DFT results

crystal, case, method, remark, "energy to add one O relative to O2 at 0 K, uncorrected [eV]"
ferroelectric o-phase (Pca21) Hf0.5Zr0.5O2 (001) layer between two grounded Ti-terminated TiN (111) contacts, "8 cation planes thick, ordered alloy, rock-salt TiN strained to fit the film, abrupt single-domain model, polarization counted from cubic fluorite, polarized from bottom to top, with one added O atom between cation planes 2 and 3 from the bottom, one per 79 Å², neutral cell", RPBE on r2SCAN+rVV10 geometries, not checked against measurements; the film became distorted at an interface, -2.24